Simulation summary

When thiophene adsorbed on bare anatase TiO2(101) (associative (non-dissociative) adsorption at 0.86 nm⁻²) is calculated with r2SCAN+rVV10, the min. d(S–Ti), adsorbate S to surface Ti is 2.88 Å and the largest adsorption-induced change in S-C bond length is 0.011 Å.

We ran scalar-relativistic PBE0 on a free pair of neutral magnesium and manganese atoms (lowest-energy spin-unrestricted solution found) (remark: unlike r2SCAN's) and found that its 2M_S at R = 1 Å is 3 and its 2M_S at R = 1.1 Å is 3.